Computed values

We ran HSEsol on Ge3SnSi2N8 in C2 and found that its calculated band gap is 3.33 eV.
We ran GGA-PBEsol on the (0001) surface of In2S3 in R-3c (8.8 Å film) and found that its electron affinity χ is 5.09 eV.
We ran PET-MAD-S 1.6 (machine-learned potential) on substitutional carbon on the nitrogen site (next to 3 Ti and 3 Zr) in HfZrTiN3 in P3m1 (1 out of 12) and found that its substitution energy is 1.32 eV.
We ran PBEsol+D3 on the (11-20) surface of GaAlSb2 in R3m (6.6 Å film) and found that its electron affinity χ is 4.61 eV.
When the LaCoSi(100) surface in P4/nmm (thickness t = 4.1 Å) is calculated with GGA-PBE, the average nearest-neighbor distance is 2.307 Å, the geometric slab thickness excluding atomic radii is 2.148 Å and the minimum atomic pair distance r_min is 2.248 Å.
When Ti substituting for Ta (site 3 of 3) in TaNbO5 in P1 (1 in 6) is calculated with r²SCAN, the a is 7.024 Å, the cell parameter along the b axis is 7.113 Å, the cell length c is 7.237 Å, the ⟨d⟩ from the doped site to its 5 NNs is 1.918 Å and the volume change per atom is -0.510 %.
We ran PBEsol+D3(BJ) on a sheet of GeSSe in P3m1 (1L) (remark: doubtful) and found that its vacuum work function is 5.50 eV.
We ran HSEsol on a sheet of Bi2SbAsSe3Te3 (remark: doubtful: it includes the strain energy of another functional's geometry) and found that its mixing energy relative to isostructural Bi2Sb2Se3Te3 and Bi2As2Se3Te3 sheets is -0.515 meV atom⁻¹.
When NiP2O6 in P-31m is calculated with r²SCAN (remark: not the ground state; doubtful), the calculated widest DOS gap near the Fermi level EF is 2.958 eV.
When the SnGeO4(100) surface in Pmn21 (thickness t = 9.2 Å) is calculated with GGA-PBE, the calculated direct band gap is 0.372 eV.
When NaSn2As2 in C2/m is calculated with GGA-PBE, the a is 7.044 Å, the cell parameter along the b axis is 4.072 Å, the cell length c is 9.641 Å, the density is 5.083 g/cm³, the average nearest-neighbor distance is 2.800 Å and the mean Na–neighbor distance (6 nearest neighbors) is 3.122 Å.
When the (11-20) surface of MnFeNi in P3m1 (3.6 Å film) is calculated with GGA-PBEsol (remark: doubtful), the average nearest-neighbor distance is 2.386 Å, the geometric slab thickness excluding atomic radii is 2.805 Å and the minimum atomic pair distance r_min is 2.363 Å.
We ran HSE06@PBE on the GeHfO4(010) surface in P21/m (thickness t = 5.8 Å) and found that its calculated band gap is 6.20 eV.
We ran RPBE on the (001) surface of CoNi2Si6 in Immm (11.3 Å film) (remark: doubtful: it includes the strain energy of another functional's geometry) and found that its surface energy γ is 1.14 J m⁻².
When the AuTeI(001) surface in P21/c (thickness t = 10.7 Å) is calculated with GGA-PBE, the electron affinity χ is 4.70 eV.
We ran GGA-PBE on Pd4GeSi3 in Pm and found that its density is 7.836 g/cm³, its average nearest-neighbor distance is 2.466 Å, its a is 5.667 Å, its cell parameter along the b axis is 3.506 Å, its cell length c is 6.214 Å and its conventional unit-cell parameter β is 90.03 degrees.